Calculations on BaGe(BO<sub>3</sub>)<sub>2</sub> in R-3 (T/K = 300) with r2SCAN meta-GGA yield a median mean free path of heat-carrying phonons of 37 nm, a median phonon group velocity (heat-carrying modes) of 3.1 km/s and a median phonon scattering time for heat-carrying modes of 14 ps.